DD-PBE0 on HSE06 geometries predicts that the (V_Al + Ge_Al) complex in alpha-aluminum(III) oxide (charge -1, spin 1/2, about C1 symmetry, nucleus: Al with 6 O at 1.91 to 1.93 Å, part of the defect, 3.75 Å from the atom with the most spin) (remark: the isotropic part lacks core polarization) has an isotropic ²⁷Al HFCC of -0.31 MHz and an axial part b of the aluminum-27 hyperfine interaction (A∥ = A_iso + 2b) of 0.36 MHz.
rev-vdW-DF2 gives As in place of one Al atom in the top plane of the Al-terminated RuAl(100) surface (remark: this method missed its lab check on pure metals) a substitutional incorporation energy (As source: gaseous AsH3 minus 3/2 H2, Al sink: crystalline Al) of -0.66 eV and a solute segregation energy (zero at the corresponding site 5.8 Å deep, negative where this site is more stable) of -0.46 eV.
r2SCAN+rVV10 predicts that initially clean a-InGaZnO4 after O → 2 Cl exchange at 1.7 O sites per nm² (1.16 nm² slab cell) (remark: one patch of a glass that a learned potential made) has a highest occupied state of the slab's upper half relative to the vacuum level of -7.46 eV and a conduction band minimum of the slab's upper half relative to vacuum of -5.69 eV.
harmonic transition-state theory on optB88-vdW//rev-vdW-DF2 predicts that the elementary step HCN* → CH* + N* on F-covered Ru(0001) with 7.9 preadsorbed F atoms per nm² (slab cell with a surface area of 1.02 nm²) (remark: the same calculation in rev-vdW-DF2 missed its lab check on clean surfaces' barriers; the layer rearranges into a higher form than its reference, and a lower one may exist; the barrier may be too low, as DFT didn't follow the whole path; any barrier to entering the layer is left out) has a log10 of the reactive uptake coefficient at 300 °C, excluding site blocking by the layer of -1.9.
harmonic transition-state theory on RPBE//rev-vdW-DF2 gives IrF6* + Al* -> IrF5* + AlF* on Ir (111) (remark: the barrier may be too low, as DFT didn't follow the whole path) a 200 °C forward rate constant per site at unit coverages, log10(k/s⁻¹) of 8.4, a 300 °C forward rate constant per site at unit coverages, log10(k/s⁻¹) of 9.1, a 400 °C forward rate constant per site at unit coverages, log10(k/s⁻¹) of 9.6 and a log10 of the reverse reaction rate per site in s⁻¹ at unit coverages and 300 °C of -16.3.
rev-vdW-DF2 predicts that CH2CC adsorbed on Al/Sc-terminated Al3Sc(111) has a q_Bader(ads) of -1.72 e, a change in work function due to adsorption of one adsorbate per 1.16 nm² of -0.20 eV and a maximum harmonic vibrational wavenumber of the adsorbate of 3001 1/cm.
HSE06-D3(BJ)//r2SCAN+rVV10 gives the reaction O-[C3H9Si]* + Hf(OiPr)4 → O-Hf(OiPr)3* + [C3H9Si]OiPr (Hf(OiPr)4 = tetraisopropoxohafnium) at a full inhibitor layer of (dimethylamino)trimethylsilane (bound by SiMe3(NMe2) + H* → SiC3H9* + C2H7N; 2.8 per nm²), less one molecule per cell, on a-SiO2 with an OH site density of 4.1 sites/nm² (in-plane cell area 1.45 nm²) (remark: not checked against measurements; one patch of a glass that a learned potential made; the slab has a lower form) an adsorbed-product state energy with respect to the isolated reactants of -0.69 eV and a ΔEr for non-interacting reactants going to non-interacting products of -0.65 eV.
optB88-vdW//rev-vdW-DF2 predicts that the SiFI* ⟶ SiF* + I* dissociation on the mixed Ru/Si-terminated (110) facet of RuSi (CsCl type) (remark: the same calculation in rev-vdW-DF2 missed its lab check) has an ETS − EIS, with the adsorbed reactant as initial state of 0.09 eV.
DFT (PBEsol) gives RhPb (P6/mmm) (remark: not checked against measurements; the lattice has imaginary phonons at 295 K in one or more functionals) a combined area of the spin-up and spin-down Fermi surfaces of 20.0 Å⁻², a ⟨vF⟩ of 7.99 ×10⁵ m/s and a Fermi-level DOS per atom of 0.338 states/(eV atom).
binary-encounter-Bethe (BEB) theory on Hartree-Fock orbitals with an ωB97M-V threshold predicts that gaseous SiMe2(iPr) (name: isopropyldimethylsilicon) (remark: not checked against measurements) has a Maxwellian electron-impact ionization rate coefficient at Te = 2 eV of 8.3e-16 m³/s, a Maxwellian electron-impact ionization rate coefficient at Te = 3 eV of 4.7e-15 m³/s, a Maxwellian electron-impact ionization rate coefficient at Te = 5 eV of 2.6e-14 m³/s and a Maxwellian electron-impact ionization rate coefficient at Te = 10 eV of 1.3e-13 m³/s.
LC-ωPBE-D3(BJ)/SMD//B3LYP-D4 with no outer waters predicts that the aqueous half-reaction [MoOF5]²⁻ + H⁺ + e⁻ ⇌ [MoF5(OH)]²⁻ (remark: the same calculation in ωB97M-V/SMD missed its lab check; the method's mean absolute error on like measurements is 0.44 V) has a standard reduction potential on the SHE scale of -0.15 V.
r2SCAN meta-GGA predicts that an isolated [100] nanowire with a diameter of 0.74 nm, made of platinum monosilicide (Pnma, no. 62) (16 atoms per unit cell, composition Pt8Si8, T = 300 K, transport along the wire axis) (remark: not checked against measurements; partly reconstructed from the ideal cut; gapped, so only thermal carriers conduct and the value is very unsure) has a G_ball of 0.227 G₀, a Sharvin conductance per unit cross section GSh/A of 0.0410 ×10¹⁵ S/m², a ratio of ballistic conductance per cross-sectional area to that of the bulk of 0.0898 and a fraction of bulk conductivity at the same constant scattering time of 0.0176.